Computed values

Crystal; Case; Functional; Remark; Result
amorphous In-Ga-Zn oxide (In:Ga:Zn = 2:3:1); "In atom (bonded to 6 O; 3.30 Å from the defect) at an O vacancy with one H 5.5 Å away (charge +1; as H on metal; the missing O was bonded to 1 In and 2 Ga; the metals nearest to the vacant site are Ga at 1.8 Å, Ga at 2.1 Å, In at 2.3 Å, Ga at 2.8 Å and Ga at 3.3 Å)"; r²SCAN; "not checked against measurements; a learned potential made the glass; without the cell's charged background, about 0.2 eV higher per unit of positive charge; with the core hole its sign may differ"; "In 1s BE shift (initial state only) vs. mean In BE of the defect-free film 0.11 eV; initial-state In 1s core-level binding energy shift relative to the same atom in the defect-free structure 0.07 eV"
NH2/NH-terminated β-Si3N4(0001) (6.0 NH2 nm⁻², 6.0 NH nm⁻²); band of the scissor of NH2 bonded to Hf and Si (3 modes per cell) at the reacting site after the step N-H* + HfBr4 → N-HfBr3* + HBr, cell covering 1.5 square nanometres; PBEsol; "not checked against measurements; the product may have lower forms; rough, from few k-points"; sum of the two in-plane components of the infrared intensity per cell 27 km/mol